DFT results

Task: estimate the RPBE//rev-vdW-DF2 result for the CH$_3$CH$_2$OH* → CH$_3$CHOH* + H* step on the (111) facet of Ir precovered with 1.9 hfac per nm² (1.61 nm² cell, hfac: hexafluoroacetylacetonate) (remark: not checked against measurements).
Answer: ΔE$_r$ (each adsorbed species calculated separately) 0.35 eV